ZrO₂:Y (Pca2₁, 6.25% cation-site substitution, 1.56% of O sites vacant for charge balance), (001) film at -3% biaxial strain, one quasi-random Zr30Y2O63 cell, uniform polarization reversal with oxygen crossing the cation planes, through Pbcm by PBEsol (remark: the same calculation in r2SCAN+rVV10 missed its lab check; real films switch at far lower fields) => intrinsic coercive field from the path's steepest slope (forward) 16.2 MV/cm, intrinsic coercive field from the path's steepest slope (backward) 15.0 MV/cm